{"compound": "Sc2SrBa2O6", "space_group": "I4/mmm, No. 139", "method": "r²SCAN", "mean Bader atomic volume of barium [Å^3]": 23.9, "mean Bader atomic volume of strontium [Å^3]": 16.2, "mean Bader atomic volume of scandium [Å^3]": 9.3, "mean Bader atomic volume of oxygen [Å^3]": 15.5}
{"compound": "Ga8RhZr2", "space_group": "P4/mmm, No. 123", "method": "r²SCAN", "mean Bader atomic volume of zirconium [Å^3]": 14.9, "mean Bader atomic volume of rhodium [Å^3]": 18.8, "mean Bader atomic volume of gallium [Å^3]": 17.2}
{"compound": "Y4RhIn12", "space_group": "Im-3m", "method": "r²SCAN", "mean Bader atomic volume of yttrium [Å^3]": 17.8, "mean Bader atomic volume of rhodium [Å^3]": 21.8, "mean Bader atomic volume of indium [Å^3]": 26.1}
{"compound": "C13H17NO2Se", "space_group": "P-1, No. 2", "method": "r²SCAN+rVV10", "mean Bader atomic volume of carbon [Å^3]": 9.3, "mean Bader atomic volume of hydrogen [Å^3]": 6.6, "mean Bader atomic volume of oxygen [Å^3]": 15.5, "mean Bader atomic volume of nitrogen [Å^3]": 12.5, "mean Bader atomic volume of selenium [Å^3]": 37.8}
{"compound": "K2MoO3(SeO3)", "space_group": "P21/c", "method": "r²SCAN", "mean Bader atomic volume of potassium [Å^3]": 19.8, "mean Bader atomic volume of molybdenum [Å^3]": 9.3, "mean Bader atomic volume of selenium [Å^3]": 15.9, "mean Bader atomic volume of oxygen [Å^3]": 16.5}
{"compound": "Mg8Ir", "space_group": "I4/mmm", "method": "r²SCAN", "mean Bader atomic volume of magnesium [Å^3]": 13.0, "mean Bader atomic volume of iridium [Å^3]": 66.4}
{"compound": "AlZnPdCa", "space_group": "R3m, No. 160", "method": "r²SCAN", "mean Bader atomic volume of calcium [Å^3]": 15.5, "mean Bader atomic volume of palladium [Å^3]": 32.0, "mean Bader atomic volume of zinc [Å^3]": 23.0, "mean Bader atomic volume of aluminum [Å^3]": 13.4}
{"compound": "GaRh5Ca2Ge2", "space_group": "P4/mbm, No. 127", "method": "r²SCAN", "mean Bader atomic volume of calcium [Å^3]": 12.1, "mean Bader atomic volume of rhodium [Å^3]": 19.7, "mean Bader atomic volume of gallium [Å^3]": 14.1, "mean Bader atomic volume of germanium [Å^3]": 13.5}
{"compound": "V3Hf3N", "space_group": "Fd-3m, No. 227", "method": "r²SCAN", "mean Bader atomic volume of hafnium [Å^3]": 16.0, "mean Bader atomic volume of vanadium [Å^3]": 16.5, "mean Bader atomic volume of nitrogen [Å^3]": 11.8}
{"compound": "Bi7La2O14", "space_group": "P1, No. 1", "method": "r²SCAN", "mean Bader atomic volume of lanthanum [Å^3]": 19.2, "mean Bader atomic volume of bismuth [Å^3]": 22.4, "mean Bader atomic volume of oxygen [Å^3]": 15.4}
{"compound": "PtCoSr2N", "space_group": "P4/mmm, No. 123", "method": "r²SCAN", "mean Bader atomic volume of strontium [Å^3]": 17.7, "mean Bader atomic volume of cobalt [Å^3]": 17.6, "mean Bader atomic volume of platinum [Å^3]": 33.8, "mean Bader atomic volume of nitrogen [Å^3]": 14.1}
{"compound": "Ga6Au3La2", "space_group": "P-62m, No. 189", "method": "r²SCAN", "mean Bader atomic volume of lanthanum [Å^3]": 22.4, "mean Bader atomic volume of gold [Å^3]": 26.3, "mean Bader atomic volume of gallium [Å^3]": 17.9}
{"compound": "In8CuMg2", "space_group": "P4/mmm, No. 123", "method": "r²SCAN", "mean Bader atomic volume of magnesium [Å^3]": 8.4, "mean Bader atomic volume of copper [Å^3]": 16.5, "mean Bader atomic volume of indium [Å^3]": 28.0}
{"compound": "HgP2", "space_group": "P63/mmc, No. 194", "method": "r²SCAN+rVV10", "mean Bader atomic volume of mercury [Å^3]": 28.5, "mean Bader atomic volume of phosphorus [Å^3]": 19.5}
{"compound": "Ag4GeP10", "space_group": "R3m, No. 160", "method": "r²SCAN", "mean Bader atomic volume of silver [Å^3]": 20.3, "mean Bader atomic volume of germanium [Å^3]": 19.5, "mean Bader atomic volume of phosphorus [Å^3]": 19.5}
{"compound": "Ba6NiIn2", "space_group": "P21/c", "method": "r²SCAN", "mean Bader atomic volume of barium [Å^3]": 40.0, "mean Bader atomic volume of nickel [Å^3]": 33.9, "mean Bader atomic volume of indium [Å^3]": 68.8}
{"compound": "NiNbP8", "space_group": "P-31c, No. 163", "method": "r²SCAN", "mean Bader atomic volume of niobium [Å^3]": 13.5, "mean Bader atomic volume of nickel [Å^3]": 10.7, "mean Bader atomic volume of phosphorus [Å^3]": 16.1}
{"compound": "ZrHf2Ca3P6", "space_group": "C2/m, No. 12", "method": "r²SCAN", "mean Bader atomic volume of calcium [Å^3]": 13.2, "mean Bader atomic volume of hafnium [Å^3]": 13.4, "mean Bader atomic volume of zirconium [Å^3]": 13.6, "mean Bader atomic volume of phosphorus [Å^3]": 28.8}
{"compound": "TiLu2O5", "space_group": "Cmcm, No. 63", "method": "r²SCAN", "mean Bader atomic volume of lutetium [Å^3]": 12.4, "mean Bader atomic volume of titanium [Å^3]": 7.3, "mean Bader atomic volume of oxygen [Å^3]": 15.7}
{"compound": "In2AgY", "space_group": "P4/mmm, No. 123", "method": "r²SCAN", "mean Bader atomic volume of yttrium [Å^3]": 16.6, "mean Bader atomic volume of silver [Å^3]": 24.1, "mean Bader atomic volume of indium [Å^3]": 25.9}
{"compound": "Bi7Cs3Se12", "space_group": "Cm, No. 8", "method": "r²SCAN+rVV10", "mean Bader atomic volume of cesium [Å^3]": 38.7, "mean Bader atomic volume of bismuth [Å^3]": 24.1, "mean Bader atomic volume of selenium [Å^3]": 35.3}
{"compound": "In2CrZr6", "space_group": "P-62m, No. 189", "method": "r²SCAN", "mean Bader atomic volume of zirconium [Å^3]": 19.6, "mean Bader atomic volume of chromium [Å^3]": 23.1, "mean Bader atomic volume of indium [Å^3]": 29.9}
{"compound": "Ru2CaAsP", "space_group": "I4mm, No. 107", "method": "r²SCAN", "mean Bader atomic volume of calcium [Å^3]": 13.2, "mean Bader atomic volume of ruthenium [Å^3]": 17.8, "mean Bader atomic volume of arsenic [Å^3]": 19.6, "mean Bader atomic volume of phosphorus [Å^3]": 17.3}
{"compound": "In4Sb3Se", "space_group": "I-42m", "method": "r²SCAN+rVV10", "mean Bader atomic volume of indium [Å^3]": 28.0, "mean Bader atomic volume of antimony [Å^3]": 42.4, "mean Bader atomic volume of selenium [Å^3]": 36.5}
{"compound": "PtLa2Si3", "space_group": "P6/mmm, No. 191", "method": "r²SCAN", "mean Bader atomic volume of lanthanum [Å^3]": 22.0, "mean Bader atomic volume of platinum [Å^3]": 27.2, "mean Bader atomic volume of silicon [Å^3]": 20.3}
{"compound": "AuAgSr2Sb2", "space_group": "P-6m2, No. 187", "method": "r²SCAN+rVV10", "mean Bader atomic volume of strontium [Å^3]": 19.8, "mean Bader atomic volume of silver [Å^3]": 25.8, "mean Bader atomic volume of gold [Å^3]": 29.9, "mean Bader atomic volume of antimony [Å^3]": 35.9}
{"compound": "SrBiOsO6", "space_group": "P-31c", "method": "r²SCAN", "mean Bader atomic volume of strontium [Å^3]": 17.8, "mean Bader atomic volume of bismuth [Å^3]": 17.1, "mean Bader atomic volume of osmium [Å^3]": 9.8, "mean Bader atomic volume of oxygen [Å^3]": 15.5}
{"compound": "Cu5Si2Te7", "space_group": "C2, No. 5", "method": "r²SCAN+rVV10", "mean Bader atomic volume of copper [Å^3]": 16.5, "mean Bader atomic volume of silicon [Å^3]": 17.6, "mean Bader atomic volume of tellurium [Å^3]": 33.9}
{"compound": "KTi2H2F11", "space_group": "P-1", "method": "r²SCAN", "mean Bader atomic volume of potassium [Å^3]": 19.4, "mean Bader atomic volume of titanium [Å^3]": 6.6, "mean Bader atomic volume of hydrogen [Å^3]": 1.1, "mean Bader atomic volume of fluorine [Å^3]": 16.3}
{"compound": "Tl3KRb4Br8", "space_group": "R-3m, No. 166", "method": "r²SCAN+rVV10", "mean Bader atomic volume of rubidium [Å^3]": 29.2, "mean Bader atomic volume of potassium [Å^3]": 22.4, "mean Bader atomic volume of thallium [Å^3]": 33.8, "mean Bader atomic volume of bromine [Å^3]": 45.2}
{"compound": "Al2Pt6B", "space_group": "Fm-3m, No. 225", "method": "r²SCAN", "mean Bader atomic volume of platinum [Å^3]": 18.7, "mean Bader atomic volume of aluminum [Å^3]": 6.5, "mean Bader atomic volume of boron [Å^3]": 4.5}
{"compound": "AlZn8Pt6", "space_group": "R-3, No. 148", "method": "r²SCAN", "mean Bader atomic volume of platinum [Å^3]": 21.9, "mean Bader atomic volume of zinc [Å^3]": 12.9, "mean Bader atomic volume of aluminum [Å^3]": 5.8}